Computed values

rhombohedral Ti$_{2}$Ta$_{2}$Ru$_{3}$Cu (space group R3m), Cu-site Ni, 1 in every 4 substituted
functional: DFT (r2SCAN)
density of states within about 0.4 eV of the Fermi energy: 0.618 states/eV per atom

D022 VAl$_{3}$ (space group I4/mmm), Al-site Pt (site 1 of 2), 1 in every 27 substituted
functional: rSCAN
density of states within about 0.4 eV of the Fermi energy: 0.431 states/eV per atom

Ti4CoAg (space group P4/mmm)
functional: DFT (r2SCAN)
density of states within about 0.4 eV of the Fermi energy: 0.641 states/eV per atom
spin polarization near the Fermi level: 6.46 %
maximum atom-resolved spin moment: 1.171 μB

tetragonal TiNb$_{2}$Mo$_{3}$ (space group P4/mmm), Nb-site Ta, 1 in every 8 substituted
functional: HSE12
density of states within about 0.4 eV of the Fermi energy: 0.866 states/eV per atom

orthorhombic ZrNi$_{6}$Pt$_{2}$ (space group Immm)
functional: N12
density of states within about 0.4 eV of the Fermi energy: 1.307 states/eV per atom

CaAuIn (space group Pnma), Pb substituting for In, 25% Pb
functional: DFT (LDA)
density of states within about 0.4 eV of the Fermi energy: 0.452 states/eV per atom

tetragonal BaZn$_{2}$GaP (space group I4mm)
functional: WC
density of states within about 0.4 eV of the Fermi energy: 0.194 states/eV per atom

cubic ordered Mg$_{0.5}$Zn$_{0.5}$Sc (space group Fm$\bar{3}$m), Zn-site Ga, 1 in every 8 substituted
functional: TM
density of states within about 0.4 eV of the Fermi energy: 0.872 states/eV per atom